Computed values

CsCN (R3m) by GGA-PBE → formation energy -0.25 eV/atom; vs measured: CsCN (Pm-3m): formation enthalpy -27 kcal/mol (298 K)
CeAs<sub>5</sub> (#11) by r2SCAN meta-GGA (remark: the magnetic order is undecided) → largest atomic moment 0.98 μB, magnetisation 0.00 T, size of the spin polarisation at Fermi level 0.0 %, lead of parallel spins over the best other order -1 meV per magnetic atom
K<sub>2</sub>CuTaS<sub>4</sub> (#70) by HSE06 hybrid DFT → calculated band gap 2.92 eV
LiCaBi (#189), temperature: 300, doping: 20 by scattering in proportion to the density of states in r2SCAN with spin-orbit coupling → Seebeck coefficient with 10²⁰ electrons per cm³ at 300 K, with scattering in proportion to the density of states -22 μV/K, Seebeck coefficient with 10²⁰ holes per cm³ at 300 K, with scattering in proportion to the density of states 37 μV/K
KRaGaTe<sub>5</sub> (#140) by HSE06 hybrid DFT → calculated least direct gap 1.04 eV
LaRh<sub>2</sub>Ir<sub>3</sub> (#191) by r2SCAN meta-GGA → formation energy -0.39 eV/atom
RbRh<sub>2</sub>P<sub>2</sub> (#139) by r2SCAN meta-GGA → density 5.57 g/cm³, energy above competing phases -107 meV/atom, cohesive energy 4.53 eV/atom, states at Fermi level 0.27 per eV per atom
LiYSe<sub>2</sub> (#166) by GGA-PBE → shear modulus 24 GPa, Young's modulus 61 GPa
BiSbBr<sub>2</sub> (#12) by HSEsol → formation energy -0.49 eV/atom
Li<sub>2</sub>MgF<sub>4</sub> (#160) by DD-r2SCANH → calculated band gap 13.42 eV
RbNb<sub>3</sub>S<sub>6</sub> (#189) by r2SCAN+rVV10 → formation energy -1.40 eV/atom
TbB2 (P6/mmm) by GGA-PBE → formation energy -0.53 eV/atom
SrCuVS<sub>3</sub> (#63) by r2SCAN meta-GGA → formation energy -1.39 eV/atom
NbOsSb (#216) by r2SCAN+rVV10 → shear modulus 81 GPa, Young's modulus 213 GPa
NaPN<sub>2</sub> (#166) by HSE06 hybrid DFT → calculated least direct gap 5.55 eV
HBr phase III by diffusion Monte Carlo on cohesion (with LDA's fixed nodes, against r2SCAN+rVV10) → correction by diffusion Monte Carlo to the cohesive energy -0.01 eV per atom
FeSc<sub>3</sub>O<sub>6</sub> (#155) by r2SCAN+U → density 4.21 g/cm³, energy above competing phases 50 meV/atom
hexagonal FeInO<sub>3</sub> by r2SCAN+rVV10 → net magnetic moment 0.00 μB/atom
Ag<sub>2</sub>F<sub>5</sub> (#12) by r2SCAN meta-GGA → calculated band gap 0.26 eV
Ba<sub>3</sub>Al<sub>3</sub>C<sub>16</sub> (#191) by r2SCAN+rVV10 → formation energy -0.09 eV/atom
Hf<sub>3</sub>Ni<sub>3</sub>Sb<sub>4</sub> (#160) by r2SCAN+rVV10 → calculated band gap 0.00 eV
kieserite-type NiSeO<sub>4</sub>·H<sub>2</sub>O by r2SCAN+U → spin polarisation of a current along its best direction 0.0 %, largest altermagnetic splitting 0.00 eV, mean altermagnetic splitting 0.000 eV, lead of the best altermagnetic order over the best other -3.3 meV per magnetic atom
LiH<sub>5</sub>TeO<sub>6</sub> (#4) by r2SCAN+rVV10 → calculated band gap 4.20 eV
Na<sub>5</sub>LiSi<sub>2</sub>O<sub>7</sub> (#1) by HSE06 hybrid DFT → calculated band gap 5.34 eV